{"compound": "tetragonal In2BiP (102)", "space_group": "No. 122", "method": "r2SCAN+rVV10", "surface energy [J/m²]": 0.58}
{"compound": "tetragonal KSnTe2 (211)", "space_group": "No. 140", "method": "DFT (r2SCAN)", "work function [eV]": 3.81}